First-principles data

Calculations on MgTiIrIn in F-43m with r2SCAN meta-GGA yield a stiffness matrix element C44 of 80.22 GPa, a polycrystalline Poisson's ratio ν (Hill average) of 0.360, a longitudinal sound velocity v_l (polycrystalline) of 4.684 km s⁻¹, a transverse sound velocity v_t of the polycrystalline aggregate of 2.187 km s⁻¹ and a θ_D from the mean sound velocity of 287.5 K.
With DFT (PBEsol), we obtain for half-Heusler BiRhHf a stiffness matrix element C44 of 54.96 GPa, a polycrystalline Poisson's ratio ν (Hill average) of 0.325, a longitudinal sound velocity v_l (polycrystalline) of 4.104 km s⁻¹, a transverse sound velocity v_t of the polycrystalline aggregate of 2.088 km s⁻¹ and a θ_D from the mean sound velocity of 251.8 K.
With PET-OMAD-S (machine-learned potential), we obtain for AgYSeS in P3m1, no. 156 (1/1 superlattice) a stiffness matrix element C44 of 8.20 GPa, a highest phonon frequency at q = 0 for the cell used in the calculation of 232.8 1/cm, a polycrystalline Poisson's ratio ν (Hill average) of 0.375, a longitudinal sound velocity v_l (polycrystalline) of 3.955 km s⁻¹, a transverse sound velocity v_t of the polycrystalline aggregate of 1.766 km s⁻¹ and a θ_D from the mean sound velocity of 207.0 K.
With SevenNet-l3i5 (machine-learned potential), we obtain for AuSrP in P-6m2, no. 187 a stiffness matrix element C44 of 14.53 GPa, a polycrystalline Poisson's ratio ν (Hill average) of 0.351, a longitudinal sound velocity v_l (polycrystalline) of 3.397 km s⁻¹, a transverse sound velocity v_t of the polycrystalline aggregate of 1.629 km s⁻¹ and a θ_D from the mean sound velocity of 189.4 K.